We ran PET-OMat-S (machine-learned potential) on Co₃CuAg₂Sn₂ (#25) (remark: doubtful: the cell and its end members may not have kept one structure) and found that its energy of mixing from Co3Cu3Sn2 and Co3Ag3Sn2 in the Pmm2 structure is 28.26 meV/atom.